Calculated properties

La2TiNbGe2 in P-4m2 (-1% biaxial strain in the (001) plane) was studied in r²SCAN, where its lowest zone-center optical phonon frequency (negative if imaginary) equals 78.65 cm-1. Within r²SCAN, rhombohedral sodium thallium iodide (NaTlI2) in R3m, #160 is found to have a lowest zone-center optical phonon frequency (negative if imaginary) of 42.76 cm-1, a mean electronic dielectric constant ε_∞ of 4.089, a direction-averaged n(0) of 2.022 and a birefringence Δn (n_e − n_o) of 0.093. trigonal strontium osmium oxide (Sr2OsO6) in P-3, #147 was studied in PBEsol, where its lowest zone-center optical phonon frequency (negative if imaginary) equals 102.4 cm-1. hexagonal Re-In compound ReIn in P6/mmm, #191 was studied in r²SCAN, where its lowest zone-center optical phonon frequency (negative if imaginary) equals 48.66 cm-1. rhombohedral InAl3As2Sb2 in R3m, #160 (biaxially strained by +1.5% in the (0001) plane) was studied in HSE06, where its lowest zone-center optical phonon frequency (negative if imaginary) equals 43.55 cm-1. Within MACE-MPA-0 (machine-learned potential), InAl2GaBAs5 in Cm (+1% biaxial strain in the (001) plane) is found to have a lowest zone-center optical phonon frequency (negative if imaginary) of 52.05 cm-1. monoclinic potassium lanthanum niobium oxide (KLa2NbO6) in C2/m, #12 (biaxially strained by +3% in the (010) plane) was studied in HSE06, where its lowest zone-center optical phonon frequency (negative if imaginary) equals 81.29 cm-1. cubic Fe-Rh compound Fe3Rh in Pm-3m, #221 was studied in PET-OMat-S (machine-learned potential) (remark: not the ground state), where its lowest zone-center optical phonon frequency (negative if imaginary) equals 149.6 cm-1.